Calculated properties

r2SCAN predicts that a free-standing 1.1 nm thick (111) film of OsSi (Pm-3m) (13 atomic layers, both faces Si-terminated, 300 K, current along [10-1]) (remark: not checked against measurements) has a ballistic conductance divided by width (Gb/W) of 8.16 G₀/nm, an area-normalized ballistic conductance of 0.573 ×10¹⁵ S/m², an area-normalized ballistic conductance relative to bulk of 1.25 and a fraction of bulk conductivity at the same constant scattering time of 0.928.

r2SCAN+rVV10 predicts that a surface O atom (bonded to H and Ga, and to Ti of the adsorbate; 1.2 Å below the adsorbate-free surface's top heavy atom) beside the adsorbed product of the step O-TiCl3* + H2O → O-TiCl2(OH)* + HCl (earlier: TiCl4 binds at O-H and loses Cl as HCl) on OH-terminated amorphous InGaZnO4 (6.9 OH nm⁻²) (adsorbate coverage of 0.86 per nm²) (remark: one small patch, and a learned potential made the glass; the surface is metastable, as it has a lower form; the product may have lower forms) has a bond distance R(O–H) of 0.97 Å, a bond distance R(O–Ga) of 1.99 Å and a surface–adsorbate O–Ti bond length of 2.01 Å.

r2SCAN+rVV10//rev-vdW-DF2 predicts that the reaction Rh(C2H4)2(acac)* → Rh(CH3C(O)CHC(CH2)O)(C2H4)2* + H* on Rh(111) precovered with 7.6 CO per nm² (1.57 nm² cell, acac: acetylacetonate) (remark: the same calculation in rev-vdW-DF2 missed its lab check on clean surfaces' barriers; the slab's lower magnetic state isn't used) has a forward barrier Ea,fwd, referenced to the adsorbed reactant of 0.59 eV and an ETS(covered) − ETS(clean), both relative to the gas phase of 0.74 eV.

r2SCAN-D4//rev-vdW-DF2 gives the sublimation 1/3 Ag3(C5BrF6N2)3(s) → AgBrC5F6N2(g) (C5BrF6N2 has SMILES FC(F)(F)c1n[n-]c(C(F)(F)F)c1Br) (Pbca molecular crystal, 8 f.u. per primitive cell) (remark: the same calculation in rev-vdW-DF2 missed its lab check on differences between like compounds) a magnitude of the static lattice energy (vibrations neglected) of 268.8 kJ mol⁻¹ and a sublimation enthalpy at 298 K, estimated as the static lattice energy magnitude minus 2RT of 263.9 kJ mol⁻¹.

r2SCAN+rVV10//rev-vdW-DF2 predicts that adsorbed OH on Mo(321) with preadsorbed (CH3)3CN at 3.0 per nm² (simulation cell of 1.67 nm² in the surface plane) (remark: the same calculation in rev-vdW-DF2 missed its lab check on clean surfaces; the layer has a lower arrangement that the search missed; the search may have missed a lower arrangement of the layer; the clean surface's cell may differ in width) has an E_ads − E_ads(clean surface), positive if weaker of 0.15 eV.

r2SCAN gives a Ga atom (bonded to 6 O; to 5 O without the defect; 2.67 Å from the defect) at interstitial H (charge -1; as a hydroxyl; nearest metals Ga at 2.3 Å, Ga at 2.7 Å, Ga at 2.7 Å, Ga at 2.7 Å and In at 2.8 Å) in non-crystalline In-Ga oxide of metal composition In:Ga = 1:5 (remark: such values missed their lab check; a learned potential made the glass; metals trap two of the electrons, and in HSE06 such forms are almost never as stable as charge +1; includes a lasting rearrangement of the glass) a ⁷¹Ga quadrupolar coupling constant C_Q of 24.6 MHz and a quadrupolar asymmetry of 0.35.

HSE06-D3(BJ)//r2SCAN+rVV10 gives the reaction Zr* + F* + H2(g) → ZrH* + HF(g) at a top Zr atom (originally bonded to 6 F; already out on the surface, 6.4 Å from its lattice site) on fluorinated monoclinic ZrO2(-111), with 18.0 F per nm² (in a rebuilt form of the surface, 1.33 nm² cell) (remark: not checked against measurements; includes a rearrangement of the surface; the surface has many rebuilt forms, and lower ones may exist; the surface is metastable, as it has a lower form) a ΔE_uptake of the ligand of 2.05 eV.

harmonic transition-state theory on rev-vdW-DF2 predicts that the reaction Ni(EtCp)2* → Ni(cyclo[C(CHCH3)CHCHCHCH])(EtCp)* + H* on Ni/Si-terminated NiSi(111) precovered with 2.6 H per nm² (simulation cell of 1.54 nm² in the surface plane) (remark: this method missed its lab check on clean surfaces' barriers; may be too fast, as any rise to the separated fragments isn't counted) has a log10 of the forward rate coefficient in s⁻¹ at 200 °C of 4.9, a log10 of the forward rate coefficient in s⁻¹ at 300 °C of 6.4 and a log10 of the forward rate coefficient in s⁻¹ at 400 °C of 7.5.

PBEsol gives the band of the antisymmetric C-H stretch of CH3 bonded to N (the 2nd highest in wavenumber of 3 such; 3 modes per cell) at the reacting site after the step Si-H* + Hf(NMe2)4 → Si-Hf(NMe2)3* + HNMe2 on 4H-SiC(0001), with one H on each top Si atom (1.0 nm² cell) (remark: not checked against measurements; the product may have lower forms; rough, from few k-points) an absolute IR intensity A per cell (E ∥ surface, both directions summed) of 48 km/mol.

DD-PBE0 gives one Cl atom replacing one O atom in amorphous In-Ga-Zn oxide (In:Ga:Zn atomic ratio 2:1:1) (at an O site with original In–O bond lengths of 2.02, 2.06 and 2.12 Å) (remark: a learned potential made the glass; not checked against measurements; one site in one model; one of its charges may have a lower form; the ion has left its site, so it's more like an interstitial near a neutral vacancy) a (1+/1−) transition level below the conduction band of -0.12 eV.

PBE0-D3(BJ)/SMD//B3LYP-D4 gives the Si-Si bond oxidation step with ClO⁻(aq) for SiF2-Si on a (100)-like edge of a ten-atom cage cluster cut from bulk Si and terminated with H (microsolvated by 3 additional H2O, etchant at 1 M, multistep oxidative route, not the lowest identified) (remark: this method missed its lab check; rough, as a constrained structure stands in for a saddle; only the oxidant's O transfer was searched, and its Cl transfer may be much faster) a Gibbs free energy barrier at 25 °C (largest rise from the reactants or any preceding minimum) of 44.2 kJ mol⁻¹.

ωB97X-D3(BJ) gives the gas-phase reaction Ru(cyclo[CHCHCHCHN])(EtCp) + Si(NH2)4 → Ru(cyclo[CHCHCHCHN])(NHSi(NH2)3) + EtCpH (second reactant: a molecular model of an amino group; surface modeled: silicon nitride; EtCpH: 1-ethylcyclopentadiene) a r(Ru–C) of the reacting bond in the first reactant of 2.16 Å, a Ru-C Mayer BO (reacting bond, reactant 1) of 2.51, a Hirshfeld charge of Ru in the first reactant of 0.31 e, a R_H–N (reacting bond in reactant 2) of 1.01 Å and a H-N Mayer BO (reacting bond, reactant 2) of 0.95.

HSE06 gives an O monovacancy close to the am-SiO2/beta-Ga2O3(010) heterointerface (2.4 Å from interface 1 on the β-Ga2O3 side, 4-fold Ga-coordinated site) (remark: one site in one model; a metastable level; this method missed its lab check; includes rebonding) a vertical level above valence band of β-Ga2O3 (charge +1 to +2) of 1.53 eV, an energy gained by relaxing the defect in charge state +2 from the geometry of charge state +1 of 2.17 eV and a ΔQ = (Σ mi ΔR_i²)^½ between charge states +2 and +1 of 11.7 amu^½ Å.

DD-r2SCAN predicts that a pair made of titanium incorporated on the zirconium sublattice and magnesium incorporated on the zirconium sublattice in monoclinic zirconium oxide (P21/c, monoclinic) (lowest-energy configuration for each charge state) (remark: not checked against measurements) has a minimum principal component of the elastic dipole tensor for q = 0 (positive = expansive) of -15.3 eV, a P2 (q = 0), elastic dipole tensor eigenvalue with P1 ≤ P2 ≤ P3 (positive for expansion) of -7.5 eV and a largest principal value of the elastic dipole tensor in charge state 0 (positive for lattice expansion) of -0.5 eV.

DD-r2SCAN predicts that a pair made of a hydrogen interstitial and nitrogen incorporated on the oxygen sublattice in wurtzite zinc(II) oxide (spin magnetic moments of 1 and 0 μB in charge states +1 and 0, respectively, metastable in charge state +1) has a (1+/0) donor level above the valence band of 0.81 eV and a (1+/0) donor level below the conduction band of 2.54 eV.

DD-PBE0 on HSE06 geometries gives cobalt incorporated on the magnesium sublattice in rock salt magnesia (charge 0, spin 3/2, about D2h symmetry, nucleus: Co with 6 O at 2.12 to 2.13 Å, part of the defect and with the most spin) a site spin magnetisation (Voronoi-cell integration) of 2.752 electrons.